DFT results

According to DFT-HSE06, SrCaMgPAs (Cmc21) (+2.4% biaxial strain in the (100) plane) has a longest distance from Mg to its first shell of neighbours of 2.797 Å and a strain normal to the (100) plane of -1.232 %.
According to DFT-r2SCAN, SiGe7 (P-4m2) (+1.5% uniaxial strain along [001]) has a calculated band gap of 0.39 eV.
According to SevenNet-0 (machine-learned potential), LuAl2Ga6 (P6/mmm) has a bulk modulus of 63 GPa.
According to DFT-PBEsol, FeZn2InN (P4/mmm) (remark: not the ground state) has a magnetic moment of 0.11 μB/atom.
At the DFT-r2SCAN level, Ti4N5 (I4/m, no. 87) (+1.8% shear deformation between [110] and [001]) shows a density of states within about 0.2 eV of the Fermi level of 0.230 states/eV per atom, an energy relative to the unstrained cell of 1.781 meV/atom and a shear stress of 3.077 GPa.
According to DFT-HSE06, GaPtMg (P-6m2, no. 187) has a calculated band gap of 0.00 eV.
According to DFT-PBEsol, Mn2Fe3Co5 (P4/mmm) has a lattice constant a of 2.430 Å, a lattice constant c of 17.28 Å, a density of 9.308 g/cm³, a mean distance to the nearest neighbour of 2.413 Å, a shortest distance from Co to its first shell of neighbours of 2.399 Å and a longest distance from Co to its first shell of neighbours of 2.471 Å.
According to PET-OMat-S (machine-learned potential), GaNi5P (P4/mmm, no. 123) (ε_biax = -1.6% in the (100) plane) has an energy relative to the unstrained cell of 5.120 meV/atom and a mean in-plane stress, positive in tension of -4.557 GPa.
At the SevenNet-l3i5 (machine-learned potential) level, Al5Ni2RuCo2 (P4mm, no. 99) (under uniaxial strain of -3% in the [001] direction) shows a volume of 12.2 Å³/atom.
According to DFT-PBEsol, Pb2CPNIBr (Pm) has a hole mass (harmonic mean over directions) of 0.707 m_e.
At the PET-OMat-S (machine-learned potential) level, NiY2Ge3 (P6/mmm, no. 191) (ε_biax = +1.5% in the (11-20) plane) shows an energy relative to the unstrained cell of 4.402 meV/atom and a mean in-plane stress, positive in tension of 2.319 GPa.
At the BEEF-vdW level, ordered In0.5Ga0.5As0.5Sb0.5 (P4/mmm, no. 123) (pressurized to 0.5 GPa) shows a calculated band gap of 0.00 eV.
According to PBEsol+DMFT, MnP-type PdSi (Pnma) has a largest lasting moment of a d shell in the paramagnet of 0.000 μB, a largest instantaneous moment of a d shell of 0.780 μB and a mass enhancement of the quasiparticles of 1.014.
According to DFT-PBEsol, AlV3 (Cmcm, no. 63) (remark: doubtful: the average over energy may be far from the value at the Fermi level itself, and can even change the other way) has a density of states within about 0.2 eV of the Fermi level of 0.755 states/eV per atom.
At the DFT-HSE06 level, AlCr2VB4 (Pmmm, no. 47) shows a formation energy of -0.39 eV/atom.
At the DFT-PBEsol level, TiCr2AlC2 (P63/mmc) shows a bulk modulus of 185 GPa.
According to DFT-r2SCAN, Ti2WHfSi4 (Pmm2, no. 25) (pressurized to 6 GPa) has a lattice constant a of 3.021 Å, a lattice constant b of 8.145 Å, a lattice constant c of 4.839 Å, a density of 7.955 g/cm³, a mean distance to the nearest neighbour of 2.600 Å and a shortest distance from Ti to its first shell of neighbours of 2.566 Å.
At the SevenNet-0+D3(BJ) (machine-learned potential) level, Sn3MgO4 (I4mm, no. 107) (+1.2% shear deformation between [110] and [001]) shows an energy relative to the unstrained cell of 0.025 meV/atom and a shear stress of 0.033 GPa.
At the SevenNet-l3i5 (machine-learned potential) level, CrMn2Si (I4/mmm, no. 139) (remark: doubtful: it relaxed to a cell whose proportions differ from the given one's by over 8%) shows a shear modulus (Hill average) of 74.59 GPa, a Young's modulus (Hill average) of 204.0 GPa, an elastic constant C11 of 371.3 GPa, an elastic constant C12 of 218.4 GPa, an elastic constant C13 of 213.8 GPa and an elastic constant C33 of 298.4 GPa.
At the mBJ level, NbHfCaNaO6 (F-43m, no. 216) (at the lattice parameters of NaSrHfNbO6) shows a calculated band gap of 3.57 eV.
At the DFT (LDA) level, NpN (P63mc) shows a magnetic moment of 1.95 μB/atom. As measured, NpN (NaCl type, Fm-3m) has a saturation moment per atom of 0.7 μB (extrapolated to 0 K).
At the DFT-PBEsol level, AlPt5 (P4/mmm, no. 123) shows a calculated band gap of 0.00 eV.
According to PET-OMat-S (machine-learned potential), Ag3Cu2Mn3 (Immm, no. 71) has a bulk modulus of 100 GPa.
At the MACE-MPA-0 (machine-learned potential) level, CaPt2GaPb (P4/nmm) shows a volume of 21.7 Å³/atom.